An atomic O adsorbate on the (111)-oriented surface of cubic Co (Fm-3m) (unreconstructed, with the B step (close-packed, with a triangular microfacet), on the vicinal (332) surface with terraces 11.3 Å wide, one O per 7.3 Å of step, with O at the step, in an fcc hollow, bonded to 2 Co of the step's edge and 1 Co of the terrace) was studied in r2SCAN+rVV10 on rescaled PBEsol geometries (remark: not checked against measurements; a single point with large forces left, so relaxing it would change the energy), where its energy relative to the most stable terrace site equals -0.37 eV.
C on Mg's site in MgZn3Se4 (P-43m) (an ordered alloy) was studied in HSE06 (remark: a charge may not be stable; the host's gap may be too narrow), where its double acceptor level (-1/-2) above Ev equals 2.35 eV and its double acceptor level (-1/-2) below Ec equals 0.29 eV.
Within RPBE, Al substituting for Si at the coincidence interface of Si-terminated CoSi2(111) with N-terminated WC-type TaN(0001) (one solute atom per 0.86 nm², matched at 7:12 surface cells, rotated by 10.9°, TaN strained by -2.2% and -2.2%) (remark: the same calculation in r2SCAN missed its lab check; an idealized interface, with no sites tried inside the TaN; a lower structure may exist; the clean interface may be only metastable; the conductor would break within itself first; the fracture surfaces are metastable) is found to have a change in Griffith work of interfacial separation per solute atom (Rice-Wang, negative if embrittling), solute on the TaN fracture surface of 0.05 eV.
Within r2SCAN+rVV10, a single W adatom on NH-covered TiN(111) (θ_NH = 1 ML, occupying the next N layer's sites) (remark: this method missed its lab check on barriers; the adatom is metastable, as it's lower once it enters or rearranges the surface; it may sink or react before it hops; it has partly or wholly broken a bond of the surface; an idealized termination) is found to have a lowest hopping diffusion barrier of 1.833 eV.